First-principles data

Task: estimate the r²SCAN+rVV10 shifted to the HSE06 gap result for K4Ru2OBr10 (I4/mmm).
Answer: direct absorption coefficient at 589 nm 16 per μm

Q: What does r²SCAN+rVV10 shifted to the HSE06 gap give for KAgPuS3 (Cmcm)?
A: The direct absorption coefficient at 589 nm is 20 per μm.

Q: What does r²SCAN+U+rVV10 shifted to the HSE06 gap give for Fe₂SnBr₈ (C2/m, monoclinic)?
A: The direct absorption coefficient at 589 nm is 11 per μm.

Q: What does r²SCAN shifted to the HSE06 gap+SOC give for Ag2BiGaS4 (Pmn21)?
A: The direct absorption coefficient at 589 nm is 4.9 per μm.

Task: estimate the r²SCAN+rVV10 shifted to the HSE06 gap result for CsHgRuBr6 (C2).
Answer: direct absorption coefficient at 589 nm 13 per μm

Q: What does r²SCAN+rVV10 shifted to the HSE06 gap give for La₂OCl₃ (C2/m, monoclinic)?
A: The direct absorption coefficient at 589 nm is 11 per μm.

Task: estimate the r²SCAN shifted to the HSE06 gap result for Sr4F9 (I4/mmm).
Answer: direct absorption coefficient at 589 nm 28 per μm

Q: What does r²SCAN shifted to the HSE06 gap+SOC give for CsTlSe₄ (Cm, monoclinic)?
A: The direct absorption coefficient at 589 nm is 19 per μm.

Task: estimate the r²SCAN+rVV10 shifted to the HSE06 gap result for C₁₄H₁₅BrClN₃O₃ (P1̄, triclinic).
Answer: direct absorption coefficient at 589 nm 5.6 per μm

Q: What does r²SCAN shifted to the HSE06 gap give for Ba(O₂)₃ (C2/c, monoclinic)?
A: The direct absorption coefficient at 589 nm is 7.0 per μm and the theoretical maximum power conversion efficiency of a 0.5 μm thick solar cell from direct absorption is 19.9 %.

Task: estimate the r²SCAN+U shifted to the HSE06 gap result for Fe₃P₆O₂₀ (C222₁, orthorhombic).
Answer: direct absorption coefficient at 589 nm 9.4 per μm

Task: estimate the r²SCAN+rVV10 shifted to the HSE06 gap result for HfSe4Br2Cl4 (P-1).
Answer: direct absorption coefficient at 589 nm 22 per μm

Q: What does r²SCAN shifted to the HSE06 gap give for Li₂Sr₂PuN₄ (C2/m, monoclinic)?
A: The direct absorption coefficient at 589 nm is 26 per μm.

Q: What does r²SCAN shifted to the HSE06 gap give for KNiScS₃ (P2₁/m, monoclinic)?
A: The direct absorption coefficient at 589 nm is 27 per μm.

Q: What does r²SCAN shifted to the HSE06 gap give for Pa(SO4)2I (P-3m1)?
A: The direct absorption coefficient at 589 nm is 32 per μm.

Q: What does r²SCAN+rVV10 shifted to the HSE06 gap give for BaS₆ (Pbca, orthorhombic)?
A: The direct absorption coefficient at 589 nm is 2.6 per μm.

Task: estimate the r²SCAN shifted to the HSE06 gap result for Cs₄Nb₃Si₄O₁₇ (C2/m, monoclinic).
Answer: direct absorption coefficient at 589 nm 1.1 per μm

Task: estimate the r²SCAN shifted to the HSE06 gap result for ordered K₀.₅Na₁.₅AgP (Pm, monoclinic).
Answer: direct absorption coefficient at 589 nm 24 per μm

Task: estimate the r²SCAN+rVV10 shifted to the HSE06 gap result for LiSeBr₄ (P1̄, triclinic).
Answer: direct absorption coefficient at 589 nm 7.6 per μm

Task: estimate the r²SCAN shifted to the HSE06 gap result for PtAu(SO₄)₂ (C2/m, monoclinic).
Answer: direct absorption coefficient at 589 nm 16 per μm

Q: What does r²SCAN+rVV10 shifted to the HSE06 gap give for Fr2NaAmI6 (Fm-3m)?
A: The direct absorption coefficient at 589 nm is 8.9 per μm and the theoretical maximum power conversion efficiency of a 0.5 μm thick solar cell from direct absorption is 22.9 %.

Q: What does r²SCAN+U+rVV10 shifted to the HSE06 gap give for KSnVCl₆ (P312, trigonal)?
A: The direct absorption coefficient at 589 nm is 12 per μm.

Q: What does r²SCAN+rVV10 shifted to the HSE06 gap give for C₁₈H₁₀FeN₄ (P1̄, triclinic)?
A: The direct absorption coefficient at 589 nm is 15 per μm.

Q: What does r²SCAN+U shifted to the HSE06 gap give for K₂AgUCl₈ (P2/m, monoclinic)?
A: The direct absorption coefficient at 589 nm is 5.2 per μm.

Q: What does r²SCAN+rVV10 shifted to the HSE06 gap give for FrKTe₅ (Cm, monoclinic)?
A: The direct absorption coefficient at 589 nm is 26 per μm.

Task: estimate the r²SCAN+U shifted to the HSE06 gap result for Tm₃U₂O₁₀ (C2/m, monoclinic) (remark: 4f levels left out).
Answer: direct absorption coefficient at 589 nm 34 per μm

Q: What does r²SCAN+U shifted to the HSE06 gap give for V₂(PO₄)(P₂O₇) (P1̄, triclinic)?
A: The direct absorption coefficient at 589 nm is 10 per μm.

Task: estimate the r²SCAN+rVV10 shifted to the HSE06 gap result for Sn₃Te₂Cl₂ (C2/m, monoclinic).
Answer: direct absorption coefficient at 589 nm 28 per μm

Q: What does r²SCAN+U+rVV10 shifted to the HSE06 gap give for AgVBr4 (C2/c)?
A: The direct absorption coefficient at 589 nm is 6.5 per μm.

Task: estimate the r²SCAN shifted to the HSE06 gap result for Ac₂CuOsO₈ (P1̄, triclinic).
Answer: direct absorption coefficient at 589 nm 14 per μm

Task: estimate the r²SCAN+U shifted to the HSE06 gap result for Ho5V2O12 (P-1) (remark: 4f levels left out).
Answer: direct absorption coefficient at 589 nm 0.0083 per μm

Q: What does r²SCAN+U shifted to the HSE06 gap give for CaV₃O₅ (P2₁/m, monoclinic)?
A: The direct absorption coefficient at 589 nm is 15 per μm.